Simulation summary

formula & case & theory & remark & standard reduction potential E° versus the standard hydrogen electrode [V] \\
\hline
aqueous half-reaction [Cu(C6H4NO2)(H2O)4]⁺ + e⁻ ⇌ [Cu(C6H4NO2)(H2O)] + 3 H2O & ligand, in any protonation state: picolinate & r2SCAN-D4/SMD//B3LYP-D4 with no outer waters and a literature proton hydration energy & the same calculation in ωB97M-V/SMD missed its lab check; the method's mean absolute error on like measurements is 0.26 V; a structure keeps a stray imaginary mode & 0.01 \\
aqueous half-reaction [SnF4(H2O)2] + 2 e⁻ ⇌ [SnF4]²⁻ + 2 H2O & - & ωB97M-V/SMD//B3LYP-D4 with no outer waters and a literature proton hydration energy & this method missed its lab check; the method's mean absolute error on like measurements is 0.49 V & -0.09 \\
aqueous half-reaction [Ce(C3H3O4)(OH)(H2O)6]²⁺ + H2O + e⁻ ⇌ [Ce(C3H2O4)(H2O)8]⁺ & ligand, in any protonation state: malonate & ωB97M-V/SMD//B3LYP-D4 with 12 explicit outer waters & the method's mean absolute error on like measurements is 0.19 V & 1.75 \\
the aqueous half-reaction [MoOF4(H2O)]⁻ + e⁻ ⇌ [MoF4(OH)2]²⁻ & - & ωB97M-V/SMD//B3LYP-D4 with 12 explicit outer waters & the method's mean absolute error on like measurements is 0.19 V & -0.64 \\